compound, space group, theory, volume [Å³/atom]
orthorhombic Cs2Ba(O2)2, "Ibam, orthorhombic", r2SCAN, 22